First-principles data

| formula | symmetry | case | theory | result |
|---|---|---|---|---|
| Sb₂S₂Se | R3̄m | - | rVV10 | frequency of the lowest Γ-point optical mode (negative values denote imaginary frequencies) 51.34 cm^-1 |
| AlVO4 | F-43m | -1% biaxial strain in the (001) plane | CHGNet 0.3.0 (machine-learned potential) | frequency of the lowest Γ-point optical mode (negative values denote imaginary frequencies) -105.7 cm^-1 |
| AuMoNb₂ | Fm3̄m | - | HSE06 hybrid DFT | frequency of the lowest Γ-point optical mode (negative values denote imaginary frequencies) 124.0 cm^-1 |
| BiMg₂Ba₄AsSb₂ | Pm | - | PET-MAD-S 1.6 (machine-learned potential) | frequency of the lowest Γ-point optical mode (negative values denote imaginary frequencies) 43.11 cm^-1 |
| FeV₃Ta₂ | R3̄m | - | r2SCAN meta-GGA | frequency of the lowest Γ-point optical mode (negative values denote imaginary frequencies) 141.8 cm^-1 |
| ZnAgAu₂Sc₂Mg₂ | P4̄m2 | - | DFT (PBEsol) | frequency of the lowest Γ-point optical mode (negative values denote imaginary frequencies) 43.42 cm^-1; basal-plane resistivity due to electron-phonon scattering at 300 K 19.39 uOhm cm; phonon-limited resistivity along the c axis at 300 K 20.14 uOhm cm; EPC constant λ 0.402; average distance an electron travels between collisions at 300 K 6.239 nm |
| ZnPdYGe₂ | I4̄m2 | - | DFT (PBEsol) | frequency of the lowest Γ-point optical mode (negative values denote imaginary frequencies) 55.52 cm^-1; basal-plane resistivity due to electron-phonon scattering at 300 K 16.98 uOhm cm; phonon-limited resistivity along the c axis at 300 K 22.36 uOhm cm; EPC constant λ 0.267; average distance an electron travels between collisions at 300 K 12.52 nm |
| AuKCsP | P2₁/m | pressure: 2 GPa | r2SCAN meta-GGA | frequency of the lowest Γ-point optical mode (negative values denote imaginary frequencies) 41.61 cm^-1 |
| CuNiRhHf | Pmmm | biaxially strained by -1.6% in the (001) plane | DFT (PBEsol) | frequency of the lowest Γ-point optical mode (negative values denote imaginary frequencies) 131.0 cm^-1 |
| Sc3S2 | R-3m | +4.5% shear strain between [11-20] and [0001] | DFT (PBEsol) | frequency of the lowest Γ-point optical mode (negative values denote imaginary frequencies) 119.7 cm^-1 |
| GaAlB2Sb4 | Pmm2 | +1% biaxial strain in the (001) plane | optPBE-vdW | frequency of the lowest Γ-point optical mode (negative values denote imaginary frequencies) 63.72 cm^-1 |
| TlScSSe | P6̄m2 | - | DFT (PBEsol) | frequency of the lowest Γ-point optical mode (negative values denote imaginary frequencies) 35.30 cm^-1 |